First-principles data

We ran PBEsol on MoPt2Si3 [Pmc21] (-0.5% uniaxial strain along [001]) and found that its density of electronic states g(E) within roughly 0.4 eV on either side of the Fermi level is 0.207 states/eV per atom, its strain energy per atom is 0.399 meV per atom and its uniaxial normal stress (compression negative) is -1.627 GPa.
When TaVO5 [Pm] is calculated with LDA, the hole effective mass (harmonic mean over directions) is 1.837 mₑ.
When rutile-type calcium bromide (+1% uniaxial deformation along [110]) is calculated with rSCAN, the electron effective mass m* is 0.74 mₑ.
When Ge2STe [Cm, No. 8] (-1% isotropic strain within the (001) plane) is calculated with PBEsol, the strain energy per atom is 1.294 meV per atom and the direction-averaged in-plane stress σ_ip (positive for tension) is -0.822 GPa.
When ScGaAl2N4 [Pm] is calculated with revTPSS, the electron effective mass m* is 0.27 mₑ.
When Ag2CuBi intermetallic [P3m1, No. 156] is calculated with RPBE, the formation energy is 0.3 eV per atom.
We ran WC on lanthanum niobate [P2/c, No. 13] (remark: doubtful: it includes the strain energy of another functional's geometry) and found that its formation energy is -3.4 eV per atom.
When GeSi2 [C2/m] (-1.5% biaxial strain in the (001) plane) is calculated with Tersoff (force field), the volume per atom is 20 Å³/atom.
When Rb3CsCl3I [Pm-3m] (-2% uniaxial strain along [110]) is calculated with SevenNet-l3i5 (machine-learned potential), the strain energy per atom is 0.200 meV per atom and the uniaxial normal stress (compression negative) is -0.075 GPa.
We ran r2SCAN+rVV10 on HfLa2N2Se2 [P-6m2, No. 187] (remark: doubtful: it includes the strain energy of another functional's geometry) and found that its formation energy is -1.6 eV per atom.
We ran PBEsol on lanthanum hexaboride [Pm-3m, No. 221] (-2% isotropic strain within the (111) plane) and found that its density of electronic states g(E) within roughly 0.2 eV on either side of the Fermi level is 0.132 states/eV per atom, its strain energy per atom is 8.856 meV per atom and its direction-averaged in-plane stress σ_ip (positive for tension) is -6.904 GPa.
We ran LDA on Sn4TeS3Se4 [P3m1] (remark: doubtful: it includes the strain energy of another functional's geometry) and found that its formation energy is -0.4 eV per atom.
When Au2ZnGeS4 [I-42m] (at 4.5 GPa) is calculated with SevenNet-l3i5+D3(BJ) (machine-learned potential), the volume per atom is 20 Å³/atom.
When SnGe [F-43m] is calculated with PBE, the volume per atom is 30 Å³/atom.
When gallium aluminum antimonide (GaAl2Sb3) [I-4m2, No. 119] is calculated with SevenNet-l3i5 (machine-learned potential) (remark: without LO-TO splitting), the highest Γ-point phonon frequency is 285 cm^-1.
When indium gallium aluminum nitride (InGaAlN3) [P3m1, No. 156] (+3.6% strain along the [0001] axis, no transverse cell relaxation) is calculated with PBEsol, the mean nearest-neighbour distance is 1.994 Å, the minimum first-shell distance around N is 1.907 Å and the longest N bond length in the first coordination shell is 2.230 Å.
We ran PBE on neodymium iron manganese germanide (Nd2Fe3MnGe4) [P-4m2, No. 115] (remark: 4f levels left out) and found that its calculated band gap on the k-point mesh, which may exceed the true gap (0 if below 0.1 eV) is 0.00 eV.
We ran r²SCAN on lithium nickel tantalum oxide (LiNiTaO4) [C2, No. 5] and found that its largest local magnetic moment (spin contribution) is 1.710 μB.
When potassium lanthanum ruthenium oxide (KLaRu2O6) [P4/mmm, No. 123] is calculated with AM05, the density of electronic states g(E) within roughly 0.2 eV on either side of the Fermi level is 0.702 states/eV per atom.
When tantalum tungsten carbide (Ta2WC3) [C2/m, No. 12] (+0.5% isotropic strain within the (001) plane) is calculated with PBEsol, the density of electronic states g(E) within roughly 0.4 eV on either side of the Fermi level is 0.363 states/eV per atom, the strain energy per atom is 1.088 meV per atom and the direction-averaged in-plane stress σ_ip (positive for tension) is 3.271 GPa.
When tin platinum molybdenum sulfide (SnPt2MoS8) [Cm, No. 8] is calculated with rVV10, the cell parameter a is 23.01 Å, the lattice parameter b is 3.578 Å, the unit-cell edge length c is 6.268 Å, the density is 5.744 g/cm^3, the mean nearest-neighbour distance is 2.440 Å and the conventional-cell β is 105.2 °.
When hafnium rhenium manganese arsenide (Hf9ReMn3As) [P63/mmc, No. 194] is calculated with PBE, the cell parameter a is 8.546 Å and the unit-cell edge length c is 8.378 Å.
We ran PET-OMAD-S (machine-learned potential) on Sn2Ge3Se5 [C2/m, No. 12] (-1% isotropic strain within the (001) plane) and found that its strain energy per atom is 1.447 meV per atom and its direction-averaged in-plane stress σ_ip (positive for tension) is -0.955 GPa.
We ran PBE+U on rock-salt europium monoxide (+1% strain along the [111] axis, no transverse cell relaxation) (remark: doubtful: the result may owe much to the strain of another method's geometry) and found that its density of electronic states g(E) within roughly 0.2 eV on either side of the Fermi level is 0.127 states/eV per atom and its spin polarization near the Fermi level is 99.88 %.